According to HSE06+D3, monoclinic Ga₂S₃ (remark: the highest of several in any direction) has a longitudinal optical phonon frequency at the Γ point of 446 1/cm. Experiment gives Ga2S3 (γ, F-43m) a zone-centre LO phonon of 10.8 THz (298 K, infrared reflectivity).

According to DFT-PBE, RbCoF₃ (Pm3̄m) (remark: the highest of several) has a longitudinal optical phonon frequency at the Γ point of 412 1/cm.

At the HSE06+D3 level, tetragonal YPO₄ (remark: the highest of several in any direction) shows a longitudinal optical phonon frequency at the Γ point of 1218 1/cm.

According to DFT-r2SCAN, ZnGa₂O₄ spinel (remark: the highest of several) has a longitudinal optical phonon frequency at the Γ point of 669 1/cm.

At the r²SCAN0 level, wulfenite (PbMoO₄) (I4₁/a) (remark: the highest of several in any direction) shows a longitudinal optical phonon frequency at the Γ point of 939 1/cm.

According to SCAN, rock salt YbS (Fm3̄m) (remark: the same as its TO mode, since it is a metal in this method) has a longitudinal optical phonon frequency at the Γ point of 232 1/cm. In the lab, YbS (Fm-3m) shows a zone-centre LO phonon of 272 cm⁻¹ (300 K).

At the r²SCAN+rVV10 level, portlandite (Ca(OH)₂) (remark: the highest of several in any direction) shows a longitudinal optical phonon frequency at the Γ point of 3774 1/cm.

According to DFT-PBEsol, 2H-WSe₂ (remark: the highest of several in any direction) has a longitudinal optical phonon frequency at the Γ point of 306 1/cm.